Simulation summary

We ran r2SCAN+Gutzwiller on Co6RhPt (Fm-3m, cubic) and found that its mass enhancement by the Gutzwiller approximation is 1.30, its electronic heat capacity coefficient γ by the Gutzwiller approximation, per formula unit is 53.5 mJ/(mol K²) and its root-mean-square local moment along one axis by the Gutzwiller approximation, on the most magnetic site is 1.47 μB.